According to TM, IrPt [R-3m] has a mean atomic volume of 14.5 Å³/atom. At the optB88-vdW level, monoclinic ordered Cs<sub>0.5</sub>K<sub>0.5</sub>HS [Pm] shows a mean atomic volume of 26.8 Å³/atom. At the r²SCAN+SOC level, tetragonal Cu<sub>2</sub>ZnHfSe<sub>4</sub> [I-4] shows a mean atomic volume of 22.9 Å³/atom. At the hybrid DFT (HSE06) level, InGa2AlAs4 [Amm2] (-2% uniaxial strain along [100]) shows a mean atomic volume of 24.0 Å³/atom. According to OFR2, hexagonal YNi<sub>2</sub>In [P6<sub>3</sub>/mmc] has a mean atomic volume of 17.2 Å³/atom. At the BEEF-vdW level, K2Bi2O2SSe [P4mm] shows a mean atomic volume of 22.6 Å³/atom. According to DFT-PBEsol, hexagonal NiRh<sub>5</sub> [P-6m2] has a mean atomic volume of 13.1 Å³/atom. At the MACE-MPA-0+D3(BJ) (machine-learned potential) level, GaAlNP [P3m1] (+1.5% uniaxial strain along [0001]) shows a mean atomic volume of 15.4 Å³/atom.